| formula | space group | case | method | remark | result |
|---|---|---|---|---|---|
| tetragonal Mn1 Ru3 Ta2 | P4/mmm | - | AM05+SOC | - | net spin moment 0.73 Bohr magnetons per atom |
| tetragonal Al1 Co2 Ta1 | P4/mmm | cell parameters taken from Ti$_2$TaAl | PET-OMat-S (machine-learned potential) | - | B$_0$ 41 GPa |
| tetragonal Al1 Ti4 W5 | P4/mmm | - | DFT-r2SCAN | doubtful | polycrystalline longitudinal sound velocity 4.699 km s⁻¹; speed of sound (shear waves, polycrystal) 2.027 km s⁻¹; Debye temperature from elastic constants 272.1 K |
| trigonal C1 S2 | P$\bar{3}$m1 | - | DFT-HSE06 | doubtful: it includes the strain energy of another functional's geometry | enthalpy of formation 1.67 eV atom⁻¹ |
| Al4GeO4 | Cmc21 | - | TASK | - | effective mass of electrons 0.37 m0 |
| orthorhombic Ca1 Cu1 O2 | Cmmm | +1.5% axial strain in the [001] direction | SevenNet-l3i5 (machine-learned potential) | - | strain-induced change in total energy 1.422 meV/atom; σ (uniaxial, tension positive) 2.488 GPa |
| RhN2 | Pnnm | -0.8% uniaxial strain along [010] | PET-OMat-S (machine-learned potential) | - | mean atomic volume 9.3 Å3/atom |
| hexagonal Bi1 Pb1 Rb1 | P6$_3$mc | - | N12 | without LO-TO splitting | highest optical phonon frequency at Γ 114 1/cm |
| trigonal As4 Bi1 In8 N3 | P3m1 | - | PET-OMAD-S (machine-learned potential) | - | mean atomic volume 23.9 Å3/atom |
| monoclinic Cr1 Rb1 Se2 | C2/c | - | r²SCANh | - | largest local spin magnetic moment μ$_{spin}$ 2.872 μB |
| Ru2NiAgAl6 | Amm2 | - | AM05 | - | near-Fermi-level density of states (DOS, window half-width ≈ 0.2 eV) 0.150 states/eV per atom |
| monoclinic C5 Nb1 Zr5 | C2/m | -0.75% axial strain in the [001] direction | DFT-HSE06 | - | near-Fermi-level density of states (DOS, window half-width ≈ 0.4 eV) 0.258 states/eV per atom; strain-induced change in total energy 0.902 meV/atom; σ (uniaxial, tension positive) -2.849 GPa |
| orthorhombic Al6 La1 Ni3 Pt1 | Amm2 | - | SevenNet-0 (machine-learned potential) | - | B$_0$ 130 GPa |
| monoclinic Co2 Ir1 Pd1 | P2$_1$/m | - | DFT-PBEsol | - | mean atomic volume 12.6 Å3/atom |
| orthorhombic La1 N2 O1 Ta1 | Fmmm | biaxially strained by +0.75% in the (001) plane | PET-MAD-S 1.6+D3(BJ) (machine-learned potential) | - | strain-induced change in total energy 1.749 meV/atom; average in-plane normal stress (+ tensile, − compressive) 2.804 GPa |
| rhombohedral S7 Sn2 Zn5 | R3m | - | DFT-PBEsol | doubtful: the gap is so narrow that the bands may be crossed or inverted | calculated minimum direct band gap 0.706 eV |
| tetragonal Al1 Mo5 Nb4 | P4/mmm | - | DFT-r2SCAN | - | unit-cell parameter a 3.271 Å; cell length c 15.40 Å; density 8.851 g/cc; average nearest-neighbor distance 2.766 Å |
| orthorhombic As1 In4 Sb3 | Amm2 | - | DFT-r2SCAN | - | mean atomic volume 33.6 Å3/atom |
| FeN3O3Br | P63mc | at 2 GPa | r²SCAN+D3(BJ) | doubtful | directionally averaged hole effective mass (harmonic mean) 2.607 m0 |
| Ba2CoCuN | P4/mmm | - | DFT-HSE06 | - | near-Fermi-level density of states (DOS, window half-width ≈ 0.2 eV) 0.316 states/eV per atom |
| triclinic Pb4 S1 Se1 Sn4 Te6 | P$\bar{1}$ | - | LAK | doubtful: it includes the strain energy of another functional's geometry | enthalpy of formation -0.33 eV atom⁻¹ |
| monoclinic Ag1 As6 C8 Cu1 | Cm | - | GAM | doubtful: it includes the strain energy of another functional's geometry | enthalpy of formation 0.70 eV atom⁻¹ |
| monoclinic S1 Sb2 Te2 | Cm | - | DFT-r2SCAN | doubtful: it includes the strain energy of another functional's geometry | enthalpy of formation -0.12 eV atom⁻¹ |
| monoclinic Hf1 N4 Ti2 Y1 | P2/m | - | DFT-PBEsol | - | enthalpy of formation -1.87 eV atom⁻¹ |